Calculated properties

transition-state theory on ωB97M-V//r2SCAN+rVV10 run on otherwise H-covered cubic SiC(001)-2×1 (3C polytype), reaction CH3* → CH2* + H* (decomposition of an adsorbed fragment; the group's H moves to a surface Si atom that is bonded to its site) at the two atoms of one dimer (Si-CH3 and bare Si), lateral cell area of 1.52 nm² (remark: r2SCAN+rVV10 missed its lab check on barriers) finished: log10 of k in 1/s for the activated step at a temperature of 1100 °C = 4.9, log10 of k in 1/s for the activated step at a temperature of 1350 °C = 6.3, log10 of k in 1/s for the activated step at a temperature of 1600 °C = 7.3
r2SCAN+rVV10 run on CoSi2(111) with Si–Co–Si trilayer termination and 16.4 S atoms nm⁻² adsorbed on the initially clean surface, removal of one surface atom as Co(g), A = 1.10 nm² per surface cell (remark: not checked against measurements; a rebuilt layer, which a real surface needn't reach; an upper bound) finished: ΔE_removal at the most favorable site found, with any ligands drawn from the surface = 5.41 eV
r²SCAN run on AlN with dual cation substitution by Be (16.7%) and Ti (16.7%) in the layered-hexagonal (h-BN-type) phase, layers held planar, zero external stress, random alloy modelled by one Al32Be8Ti8N48 SQS (remark: not checked against measurements) finished: relative energy (wurtzite phase = 0) = 145.6 meV per formula unit
GGA-PBEsol run on perovskite CaTiO3:Ba,Zr (2 Ba_Ca + 2 Zr_Ti per 8 f.u.), one SQS realization, cell and ions fully relaxed at 0 GPa, Cc, axes a_pc ≤ b_pc ≤ c_pc (remark: not checked against measurements) finished: lattice parameter a = 3.893 Å, lattice parameter b = 3.893 Å, c-axis lattice constant = 3.971 Å, cell volume divided by the number of formula units = 60.18 Å³